First-principles data

- BaSrCa2Te4 (space group P2/m), (111) surface, ending in BaSrCa2Te4 over BaSrCa2Te4, from the bulk band edges: r2SCAN+rVV10 electron affinity 2.75 eV
- ErBi2O4Br(1 0 2) slab (space group P4/mmm, #123), terminated by O over O and Bi, from the bulk band edges: DFT-r2SCAN (remark: 4f levels left out) electron affinity 4.09 eV
- laurionite-type Ba(OH)I(1 0 0) slab, terminated by H over Ba, from the bulk band edges: DFT-HSE06 electron affinity 0.29 eV
- Sr2CuFeO3S(0 0 1) slab (space group P4/nmm, #129), terminated by a half-occupied layer of Cu over S, from the bulk band edges: DFT-r2SCAN electron affinity 4.04 eV
- potassium sodium thorium fluoride (KNaThF6) (space group P-3, #147), (10-10)-oriented surface, terminated by F over a half-occupied layer of Na and F, from the bulk band edges: DFT-HSE06 electron affinity -0.04 eV
- Li4Ca2MgSi2N6(2 0 -1) slab (space group C2/m, #12), terminated by Li2Si over 2 N, from the bulk band edges: DFT-r2SCAN electron affinity -0.47 eV
- lead nickel fluoride (PbNiF6) (space group R-3, #148), (0001)-oriented surface, terminated by a half-occupied layer of Ni over 3 F, from the bulk band edges: r2SCAN+U electron affinity 7.27 eV
- C5H3ClCuNS(1 0 -1) slab (space group P21/c, #14), terminated by H over SCl, H and C, from the bulk band edges: DFT-HSE06 electron affinity 2.87 eV
- clinoenstatite (MgSiO3) (space group P21/c, #14), (0 1 0)-oriented surface, terminated by a half-occupied layer of O over MgO, from the bulk band edges: DFT-r2SCAN electron affinity 2.03 eV
- AgBS2(1 1 -1) slab (space group C2/c, #15), terminated by S over B, from the bulk band edges: DFT-HSE06 electron affinity 3.63 eV
- ziesite (Cu2V2O7), (0 1 1)-oriented surface, terminated by O over O and 3 O, from the bulk band edges: DFT-r2SCAN electron affinity 6.41 eV
- ZnNiP4O12(0 0 1) slab (space group C2/c, #15), terminated by 2 O over O, from the bulk band edges: DFT-HSE06 electron affinity 4.37 eV
- copper magnesium tin telluride (Cu2MgSnTe4) (space group I-4, #82), (1 0 3)-oriented surface, terminated by Te over Mg, from the bulk band edges: DFT-HSE06 electron affinity 4.26 eV
- La2NCl3(0 1 1) slab (space group Ibam, #72), terminated by La over Cl, from the bulk band edges: DFT-HSE06 electron affinity 0.96 eV
- InSiO3(10-11) slab (space group P-31m, #162), terminated by O over O and In, from the bulk band edges: DFT-r2SCAN electron affinity 3.51 eV
- AgSCN (space group C2/c), (10-1) surface, ending in S over C, from the bulk band edges: DFT-r2SCAN electron affinity 3.24 eV